Calculated properties

Within PBEsol+DMFT, a substitutional palladium impurity at the germanium site in orthorhombic MgGeN₂ (1 in 8) is found to have a largest persistent d-electron local moment in the paramagnet of 0.664 Bohr magnetons and a largest instantaneous d-shell moment m_inst of 1.219 Bohr magnetons.
a (112̄0)-oriented CsFeGaF₆ surface (#149) (5.4 Å film) was studied in PBEsol+DMFT, where its largest persistent d-electron local moment in the paramagnet equals 3.919 Bohr magnetons and its largest instantaneous d-shell moment m_inst equals 3.929 Bohr magnetons.
A substitutional palladium impurity at the germanium site in stannite Cu₂CdGeSe₄ (#121) (1 in 5) was studied in PBEsol+DMFT, where its largest persistent d-electron local moment in the paramagnet equals 0.063 Bohr magnetons and its largest instantaneous d-shell moment m_inst equals 0.648 Bohr magnetons.
zircon-type LuVO₄ was studied in PBEsol+DMFT, where its largest persistent d-electron local moment in the paramagnet equals 0.023 Bohr magnetons and its largest instantaneous d-shell moment m_inst equals 1.476 Bohr magnetons.
Within PBEsol+DMFT, a substitutional arsenic impurity at the zinc site (6-fold site) in tetragonal Zn₂TiO₄ (1 in 8) is found to have a largest persistent d-electron local moment in the paramagnet of 0.865 Bohr magnetons and a largest instantaneous d-shell moment m_inst of 1.380 Bohr magnetons.
A neutral La vacancy in LaCoAs2 (P4/nmm) (32-atom cell) was studied in PBEsol+DMFT, where its largest persistent d-electron local moment in the paramagnet equals 0.456 Bohr magnetons and its largest instantaneous d-shell moment m_inst equals 1.463 Bohr magnetons.
Within PBEsol+DMFT, MnCo₂Zn (#225) is found to have a largest persistent d-electron local moment in the paramagnet of 2.980 Bohr magnetons and a largest instantaneous d-shell moment m_inst of 3.260 Bohr magnetons.
Within PBEsol+DMFT, a neutral rubidium vacancy in RbMnSe₂ (#119) (36-atom cell) is found to have a largest persistent d-electron local moment in the paramagnet of 3.879 Bohr magnetons and a largest instantaneous d-shell moment m_inst of 4.020 Bohr magnetons.
Within PBEsol+DMFT, Nb8FeCo7Si8 (P-4m2) (far pair) is found to have a largest persistent d-electron local moment in the paramagnet of 0.550 Bohr magnetons and a largest instantaneous d-shell moment m_inst of 1.721 Bohr magnetons.
Within PBEsol+DMFT, CaRu₂Ga₃ (#63) is found to have a largest persistent d-electron local moment in the paramagnet of 0.093 Bohr magnetons, a largest instantaneous d-shell moment m_inst of 1.440 Bohr magnetons and a quasiparticle mass enhancement of 1.124.
Within PBEsol+DMFT, a substitutional cesium impurity at the rubidium site in Rb₂VCl₄Br₂ (#139) (1 in 8) is found to have a largest persistent d-electron local moment in the paramagnet of 1.082 Bohr magnetons and a largest instantaneous d-shell moment m_inst of 1.690 Bohr magnetons.
Within PBEsol+DMFT, a substitutional vanadium impurity at the titanium site in ordered BaZr₀.₅Ti₀.₅O₃ (#225) (1 in 4) is found to have a largest persistent d-electron local moment in the paramagnet of 0.969 Bohr magnetons and a largest instantaneous d-shell moment m_inst of 1.530 Bohr magnetons.